First-principles data

P-site-doped AlP (F-43m) with 7.6×10²⁰ S atoms per cm³ (3.12% of that sublattice), periodic dopants in the neutral charge state, lattice vectors of the r2SCAN-relaxed undoped host, spin-orbit effects omitted by TASK on r²SCAN geometries (remark: not checked against measurements) → shift of the valence band edge on doping (aligned at the host's cores) -0.060 eV, spectral weight kept by the valence band edge 97 %, share of the valence band edge on S 0.8 %, shift of the conduction band edge on doping (aligned at the host's cores) -0.074 eV, spectral weight kept by the conduction band edge 99 %, share of the conduction band edge on S 2.1 %
P63mc GaN containing 1.2×10²¹ cm⁻³ of Sb_N substitutional defects (2.78% of N sites), periodic dopants in the neutral charge state, lattice vectors of the r2SCAN-relaxed undoped host, spin-orbit effects omitted by TASK on r²SCAN geometries (remark: not checked against measurements) → shift of the valence band edge on doping (aligned at the host's cores) -0.158 eV, spectral weight kept by the valence band edge 76 %, share of the valence band edge on Sb 1.7 %, shift of the conduction band edge on doping (aligned at the host's cores) 0.024 eV, spectral weight kept by the conduction band edge 92 %, share of the conduction band edge on Sb 0.9 %
InAlP₂ (P-4m2) with 6.25% of the P sites occupied by S (1.4×10²¹ cm⁻³), ordered alloy, periodic dopants in charge state q = 0, undoped lattice parameters from r2SCAN, w/o SOC by TASK on r²SCAN geometries (remark: not checked against measurements) → shift of the valence band edge on doping (aligned at the host's cores) -0.114 eV, spectral weight kept by the valence band edge 94 %, share of the valence band edge on S 1.8 %, shift of the conduction band edge on doping (aligned at the host's cores) -0.107 eV, spectral weight kept by the conduction band edge 91 %, share of the conduction band edge on S 4.5 %
In-site-doped InAs (F-43m) with 5.6×10²⁰ Hf atoms per cm³ (3.12% of that sublattice), periodic impurity array (q = 0), undoped r2SCAN+rVV10 latt. params., w/o SOC by TASK on r²SCAN geometries (remark: not checked against measurements; dopant states pin the Fermi level, so the carrier count is an estimate) → shift of the valence band edge on doping (aligned at the host's cores) -0.115 eV, spectral weight kept by the valence band edge 92 %, share of the valence band edge on Hf 2.3 %, spin splitting of the valence band edge (minority minus majority) 0.010 eV, shift of the conduction band edge on doping (aligned at the host's cores) 0.066 eV, spectral weight kept by the conduction band edge 97 %
Zn₂SnO₄ (P₄₁₂₂) doped to 3.1×10²¹ cm⁻³ with Zr on the Zn sublattice (12.5% of sites), dopants: neutral and periodic, site neighbors: 4 O, lattice: undoped r2SCAN, site symmetry: 1, SOC: off by r2SCAN (remark: not checked against measurements; the host is distorted throughout the cell; another form is close in energy, and other methods may prefer it) → shift of the valence band edge on doping (aligned at the host's cores) -0.062 eV, spectral weight kept by the valence band edge 71 %, share of the valence band edge on Zr 0.2 %
2H-MoSe2 (P63/mmc) with Fe on 4.17% of the Mo sites (6.7×10²⁰ cm⁻³), bulk layered crystal, periodic array of neutral dopants, at the undoped r2SCAN+rVV10 lattice, site symmetry mm2, no spin-orbit coupling by r²SCAN on r²SCAN+rVV10 geometries (remark: not checked against measurements; another form is close in energy, and other methods may prefer it) → shift of the valence band edge on doping (aligned at the host's cores) 0.031 eV, spectral weight kept by the valence band edge 62 %, share of the valence band edge on Fe 6.7 %, spin splitting of the valence band edge (minority minus majority) -0.076 eV, shift of the conduction band edge on doping (aligned at the host's cores) -0.006 eV, spectral weight kept by the conduction band edge 77 %
Ga-site-doped GaSb (F-43m) with 5.5×10²⁰ In atoms per cm³ (3.12% of that sublattice), periodic impurity array (q = 0), undoped r2SCAN+rVV10 latt. params., w/o SOC by r2SCAN (remark: not checked against measurements) → shift of the valence band edge on doping (aligned at the host's cores) 0.011 eV, spectral weight kept by the valence band edge 99 %, share of the valence band edge on In 0.9 %, shift of the conduction band edge on doping (aligned at the host's cores) 0.028 eV, spectral weight kept by the conduction band edge 98 %, share of the conduction band edge on In 0.6 %
Cl_S-doped HfS₂ (P-3m1) at 2.08% site fraction, 6.2×10²⁰ Cl/cm³, ordered uncharged dopants in a bulk layered crystal, r2SCAN+rVV10-optimized lattice of the undoped material, spin-orbit effects ignored by LAK on r²SCAN+rVV10 geometries (remark: not checked against measurements) → shift of the valence band edge on doping (aligned at the host's cores) -0.062 eV, spectral weight kept by the valence band edge 97 %, share of the valence band edge on Cl 0.6 %, shift of the conduction band edge on doping (aligned at the host's cores) -0.027 eV, spectral weight kept by the conduction band edge 89 %, share of the conduction band edge on Cl 0.2 %
InP (F-43m) with F on 3.12% of the P sites (6.1×10²⁰ cm⁻³), periodic array of neutral dopants, at the undoped r2SCAN+rVV10 lattice, site symmetry mm2, no spin-orbit coupling by HSE06 on r²SCAN geometries (remark: not checked against measurements; another form is close in energy, and other methods may prefer it) → shift of the valence band edge on doping (aligned at the host's cores) -0.063 eV, spectral weight kept by the valence band edge 88 %, share of the valence band edge on F 0.3 %, shift of the conduction band edge on doping (aligned at the host's cores) 0.168 eV, spectral weight kept by the conduction band edge 82 %, share of the conduction band edge on F 0.1 %
InAlP₂ (P-4m2) with 6.25% of the P sites occupied by Si (1.4×10²¹ cm⁻³), ordered alloy, periodic dopants in charge state q = 0, undoped lattice parameters from r2SCAN, w/o SOC by LAK on r²SCAN geometries (remark: not checked against measurements) → shift of the valence band edge on doping (aligned at the host's cores) 0.282 eV, spectral weight kept by the valence band edge 73 %, share of the valence band edge on Si 11 %, spin splitting of the valence band edge (minority minus majority) 0.188 eV, shift of the conduction band edge on doping (aligned at the host's cores) 0.048 eV, spectral weight kept by the conduction band edge 99 %
Al_Cd-doped wurtzite CdS (P63mc, 2.78% of Cd sites, 5.5×10²⁰ cm⁻³), periodic impurity array (q = 0), undoped r2SCAN+rVV10 latt. params., w/o SOC by LAK on r²SCAN geometries (remark: not checked against measurements) → shift of the valence band edge on doping (aligned at the host's cores) -0.037 eV, spectral weight kept by the valence band edge 91 %, share of the valence band edge on Al 0.1 %, shift of the conduction band edge on doping (aligned at the host's cores) -0.055 eV, spectral weight kept by the conduction band edge 99 %, share of the conduction band edge on Al 1.2 %
InSb (F-43m) with N on 6.25% of the Sb sites (9.0×10²⁰ cm⁻³), periodic array of neutral dopants, at the undoped r2SCAN+rVV10 lattice, no spin-orbit coupling by HSE06 on r²SCAN geometries (remark: not checked against measurements; the doped cell's gap is inverted; the doped cell is a semimetal) → shift of the valence band edge on doping (aligned at the host's cores) -0.073 eV, spectral weight kept by the valence band edge 86 %, share of the valence band edge on N 1.9 %, shift of the conduction band edge on doping (aligned at the host's cores) -0.800 eV, spectral weight kept by the conduction band edge 70 %, share of the conduction band edge on N 4.4 %
Si3Ge (P-4m2) with Te on 0.521% of the Si sites (1.9×10²⁰ cm⁻³), ordered alloy, periodic array of neutral dopants, site beside 2 Si and 2 Ge, at the undoped r2SCAN lattice, site symmetry mm2, no spin-orbit coupling by r2SCAN (remark: not checked against measurements; another form is close in energy, and other methods may prefer it) → shift of the valence band edge on doping (aligned at the host's cores) -0.017 eV, spectral weight kept by the valence band edge 98 %, share of the valence band edge on Te 0.4 %, spin splitting of the valence band edge (minority minus majority) 0.000 eV, shift of the conduction band edge on doping (aligned at the host's cores) -0.037 eV, spectral weight kept by the conduction band edge 98 %
Te-site-doped CdTe (F-43m) with 2.3×10²⁰ As atoms per cm³ (1.56% of that sublattice), periodic impurity array (q = 0), undoped r2SCAN+rVV10 latt. params., w/o SOC by LAK on r²SCAN geometries (remark: not checked against measurements) → shift of the valence band edge on doping (aligned at the host's cores) 0.055 eV, spectral weight kept by the valence band edge 91 %, share of the valence band edge on As 4.8 %, shift of the conduction band edge on doping (aligned at the host's cores) 0.011 eV, spectral weight kept by the conduction band edge 100 %, share of the conduction band edge on As 0.7 %
P-site-doped InP (F-43m) with 6.1×10²⁰ N atoms per cm³ (3.12% of that sublattice), periodic impurity array (q = 0), undoped r2SCAN+rVV10 latt. params., w/o SOC by LAK on r²SCAN geometries (remark: not checked against measurements) → shift of the valence band edge on doping (aligned at the host's cores) -0.021 eV, spectral weight kept by the valence band edge 97 %, share of the valence band edge on N 1.5 %, shift of the conduction band edge on doping (aligned at the host's cores) -0.475 eV, spectral weight kept by the conduction band edge 64 %, share of the conduction band edge on N 5.0 %
Zn₂SnO₄ (P₄₁₂₂) doped to 3.1×10²¹ cm⁻³ with Ta on the Zn sublattice (12.5% of sites), dopants: neutral and periodic, site neighbors: 6 O, lattice: undoped r2SCAN, site symmetry: 1, SOC: off by TASK on r²SCAN geometries (remark: not checked against measurements; its carriers are neither clearly free nor bound) → shift of the valence band edge on doping (aligned at the host's cores) -0.109 eV, spectral weight kept by the valence band edge 66 %, share of the valence band edge on Ta 0.5 %, spin splitting of the valence band edge (minority minus majority) 0.012 eV
substitutionally doped 2H-MoTe₂ (P63/mmc, Br on Te, site fraction 6.25%, N_Br = 1.6×10²¹ cm⁻³), bulk layered host, neutral dopants in periodic supercell geometry, lattice held at undoped r2SCAN+rVV10 values, site sym. m, w/o SOC by r²SCAN on r²SCAN+rVV10 geometries (remark: not checked against measurements; another form is close in energy, and other methods may prefer it; its carriers are neither clearly free nor bound) → shift of the valence band edge on doping (aligned at the host's cores) -0.059 eV, spectral weight kept by the valence band edge 95 %, share of the valence band edge on Br 0.5 %, spin splitting of the valence band edge (minority minus majority) 0.077 eV
InGaZnO₄ (R3m) containing 1.4×10²¹ cm⁻³ of Y_In defects (11.1% of In sites), non-SOC calculation, crystal with distinct Ga and Zn layers, ordered array of charge-neutral dopants, undoped lattice constants from r2SCAN by LAK on r²SCAN geometries (remark: not checked against measurements) → shift of the valence band edge on doping (aligned at the host's cores) -0.008 eV, spectral weight kept by the valence band edge 99 %, share of the valence band edge on Y 0.1 %, shift of the conduction band edge on doping (aligned at the host's cores) 0.139 eV, spectral weight kept by the conduction band edge 95 %, share of the conduction band edge on Y 0.9 %
Mg-doped 3C-SiC (F-43m) with 6.25% of the C sites substituted (3.0×10²¹ cm⁻³), ordered doping, neutral 3m-symmetry centers, lattice parameters constrained to undoped r2SCAN values, excluding spin-orbit coupling by HSE06 on r²SCAN geometries (remark: not checked against measurements; another form is close in energy, and other methods may prefer it) → shift of the valence band edge on doping (aligned at the host's cores) -0.328 eV, spectral weight kept by the valence band edge 63 %, share of the valence band edge on Mg 0.5 %
Si_In-substituted γ-InSe (R3m) at an Si fraction of 2% on the In site, 3.4×10²⁰ cm⁻³, bulk layered, fixed cell of the undoped crystal (r2SCAN+rVV10), periodic neutral dopants, lower-half site (along z) with 3 Se and 1 In nearest neighbors, 3m site, SOC excluded by r²SCAN on r²SCAN+rVV10 geometries (remark: not checked against measurements; another form is close in energy, and other methods may prefer it) → shift of the valence band edge on doping (aligned at the host's cores) -0.033 eV, spectral weight kept by the valence band edge 98 %, share of the valence band edge on Si 0.2 %, shift of the conduction band edge on doping (aligned at the host's cores) -0.057 eV, spectral weight kept by the conduction band edge 97 %, share of the conduction band edge on Si 1.3 %
Cd-doped InAlP₂ (P-4m2, 1.4×10²¹ cm⁻³, 12.5% of In sites substituted), ordered alloy, periodic dopants in charge state q = 0, undoped lattice parameters from r2SCAN, w/o SOC by TASK on r²SCAN geometries (remark: not checked against measurements) → shift of the valence band edge on doping (aligned at the host's cores) 0.164 eV, spectral weight kept by the valence band edge 92 %, share of the valence band edge on Cd 5.6 %, shift of the conduction band edge on doping (aligned at the host's cores) 0.118 eV, spectral weight kept by the conduction band edge 99 %, share of the conduction band edge on Cd 3.0 %
InGaZnO4 (R3m) with V on 11.1% of the Ga sites (1.4×10²¹ cm⁻³), crystal with Ga and Zn in separate layers, periodic array of neutral dopants, at the undoped r2SCAN lattice, site symmetry m, no spin-orbit coupling by TASK on r²SCAN geometries (remark: not checked against measurements; another form is close in energy, and other methods may prefer it) → shift of the valence band edge on doping (aligned at the host's cores) 0.041 eV, spectral weight kept by the valence band edge 96 %, share of the valence band edge on V 0.6 %, spin splitting of the valence band edge (minority minus majority) 0.017 eV, shift of the conduction band edge on doping (aligned at the host's cores) 0.123 eV, spectral weight kept by the conduction band edge 97 %
InGaZnO₄ (R3m) containing 1.4×10²¹ cm⁻³ of Re_In defects (11.1% of In sites), non-SOC calculation, crystal with distinct Ga and Zn layers, ordered array of charge-neutral dopants, undoped lattice constants from r2SCAN by r2SCAN (remark: not checked against measurements) → shift of the valence band edge on doping (aligned at the host's cores) 0.003 eV, spectral weight kept by the valence band edge 98 %, share of the valence band edge on Re 0.2 %, spin splitting of the valence band edge (minority minus majority) 0.006 eV, shift of the conduction band edge on doping (aligned at the host's cores) 0.030 eV, spectral weight kept by the conduction band edge 97 %
antimony-doped c-SrTiO₃ (Pm-3m) (Sb on 6.25% of Ti sites, 1.0×10²¹ Sb atoms per cm³), periodic dopants in the neutral charge state, lattice vectors of the r2SCAN-relaxed undoped host, spin-orbit effects omitted by TASK on r²SCAN geometries (remark: not checked against measurements; forms that distort the whole host were lower) → shift of the valence band edge on doping (aligned at the host's cores) -0.081 eV, spectral weight kept by the valence band edge 100 %, share of the valence band edge on Sb 0.0 %, shift of the conduction band edge on doping (aligned at the host's cores) 0.122 eV, spectral weight kept by the conduction band edge 88 %, share of the conduction band edge on Sb 0.1 %